triclinic Ag2 Ge1 Hg1 S2 Se2 (space group P1, #1); DFT (r2SCAN); binding energy of a hydrogen-like donor: 7.3 meV; orbital radius of a hydrogen-like donor: 66.4 Å; static permittivity that screens a point charge: 14.8
NiAs-type magnesium selenide (space group P6<sub>3</sub>/mmc, #194); r2SCAN+rVV10; binding energy of a hydrogen-like donor: 30.2 meV; orbital radius of a hydrogen-like donor: 16.6 Å; static permittivity that screens a point charge: 14.3
orthorhombic tin monosulfide (space group Pca2<sub>1</sub>, #29); r2SCAN+rVV10; binding energy of a hydrogen-like donor: 14.4 meV; orbital radius of a hydrogen-like donor: 23.2 Å; static permittivity that screens a point charge: 20.7